low-density SiO2 glass, one He atom, passing through a ring of 9 Si and 9 O at one periodic cell's bottleneck, centred 2.86 Å from the nearest atom of the undisturbed structure, closest contact 2.88 Å between He of the gas and O of the glass
functional: rev-vdW-DF2 on r2SCAN+rVV10 geometries
remark: not checked against measurements; the glass is a bond-switching model
permeation barrier (highest point on the lowest-barrier path through the glass, relative to the free gas): -0.02 eV
ETS − E_min for diffusion (TS: highest point of the easiest path through the glass, min: lowest-energy site): 0.03 eV

Si27C18O45H54 model of organosilicate glass (SiCOH) with a methyl-to-silicon ratio of 2:3, one Xe atom, closest guest–host pair Xe···H at 2.89 Å, in one cell's bottleneck centred 1.8 Å from the nearest atom of the glass without the guest
functional: PBE0-D3(BJ) on r2SCAN+rVV10 geometries
remark: not checked against measurements; the glass is a bond-switching model; the top is approximate, as no saddle converged
permeation barrier (highest point on the lowest-barrier path through the glass, relative to the free gas): 0.39 eV
ETS − E_min for diffusion (TS: highest point of the easiest path through the glass, min: lowest-energy site): 0.69 eV